ωB97M-V/SMD//B3LYP-D4 run on the second intermediate in the aqueous cleavage of the Si-Si bond of SiH(OSiH3)(SiH3)-SiH3 (a cluster model of silicon's native oxide) by water (helped by NH3), 3 further explicit waters, etchant at 1 mol/L, associative path; at this point: with the bond broken and a new group on the center finished: IAO atomic charge at the Si centre = 1.18 e, IAO charge on the leaving Si = -0.25 e